hexagonal BaSrCo2O6 (P-6m2) by r2SCAN+U -> effective hole mass parallel to the ab plane 2.4 m_0, m_h* along c 4.2 m_0
Cu4ZnIn (F-43m) by r2SCAN -> zz component of the Cu electric-field-gradient tensor in its principal axis system -7.17 ×10²¹ V/m², η of the EFG at Cu 0.00, abs(C_Q) for Cu 38.2 MHz, Cu NQR frequency ν_NQR (highest line) 19.1 MHz, zz component of the Zn electric-field-gradient tensor in its principal axis system 0.00 ×10²¹ V/m², zz component of the In electric-field-gradient tensor in its principal axis system 0.00 ×10²¹ V/m²
InSCl (P21/c) by r2SCAN+rVV10 -> In–S nearest-neighbor distance 2.49 Å, In–Cl nearest-neighbor distance 2.65 Å
tetragonal Hf4ZnGe (P4/mcc) by r2SCAN -> abs(C_Q) for Zn 18.7 MHz, Zn NQR frequency ν_NQR (highest line) 5.62 MHz, zz component of the Ge electric-field-gradient tensor in its principal axis system 12.6 ×10²¹ V/m², η of the EFG at Ge 0.00, abs(C_Q) for Ge 59.9 MHz, Ge NQR frequency ν_NQR (highest line) 9.99 MHz
rhombohedral Ag3Al2F9 (R-3c) by HSE06 -> computed band gap E_g 4.45 eV
tetragonal Hf3Co2Au (P4/mmm) by r2SCAN -> DOS at E_F 0.62 per eV per atom
Ba2GeSb4S10 (P42/mbc) by r2SCAN+rVV10 -> energy above hull (E_hull) 0.0 meV per atom, atomization energy per atom 3.88 eV per atom, density ρ 4.36 g/cm3, formation energy per atom including spin-orbit coupling -0.910 eV per atom; vs lab value: Ba2GeSb4S10 (tetragonal): density 4.395 g/cm³ (calculated from X-ray cell)
CaBi2O(BO3)2 (Pnma) by r2SCAN+rVV10 -> electron effective mass along a 0.30 m_0, effective electron mass in the c direction 0.81 m_0, effective mass of electrons along the crystallographic b axis 1.7 m_0
tetragonal La5Cu2Au3Al15 (I4mm) by r2SCAN -> imaginary part of the dielectric constant due to interband transitions at 3 eV 16, imaginary part of the dielectric constant due to interband transitions at 5 eV 8.6
orthorhombic Ca3MgSn (Cmcm) by r2SCAN -> imaginary part of the dielectric constant due to interband transitions at 0.5 eV 19, imaginary part of the dielectric constant due to interband transitions at 0.75 eV 11, imaginary part of the dielectric constant due to interband transitions at 1 eV 18, imaginary part of the dielectric constant due to interband transitions at 1.25 eV 30, imaginary part of the dielectric constant due to interband transitions at 1.5 eV 23, imaginary part of the dielectric constant due to interband transitions at 2 eV 16
Nb3Ni2Pt3 (Immm) by r2SCAN -> zz component of the Ni electric-field-gradient tensor in its principal axis system -1.75 ×10²¹ V/m², η of the EFG at Ni 0.71, abs(C_Q) for Ni 6.85 MHz, Ni NQR frequency ν_NQR (highest line) 3.70 MHz
Ba2MgAu4In3 (P-4m2) by r2SCAN -> Ba-5d N(E_F) per eV per Ba atom 0.95, Au-5d N(E_F) per eV per Au atom 0.10, In-5s N(E_F) per eV per In atom 0.066, In-5p N(E_F) per eV per In atom 1.07
monoclinic Na3RhF6 (P21/c) by r2SCAN -> average net Bader charge per Na atom 0.91 e, average net Bader charge per Rh atom 1.65 e, average net Bader charge per F atom -0.73 e
SrPd2Pt3 (P6/mmm) by r2SCAN -> small-sphere absorption in water over the 400–700 nm range 16 μm²/μm³, small-sphere absorption in water over the 700–1350 nm range 4.2 μm²/μm³
Tl3In3CrBr8 (C2/m) by r2SCAN+U+rVV10 shifted to the HSE06 gap -> long-wavelength index of refraction 2.12, ε_inf 4.49, real part of the complex refractive index at 589 nm 2.24, static electronic birefringence 0.048, optical anisotropy Δn (589 nm) 0.052, energy at which direct absorption first reaches 1 per micrometre 2.36 eV
Mg2PdSn2 (C2/m) by r2SCAN -> average volume per atom 21.9 Å³ per atom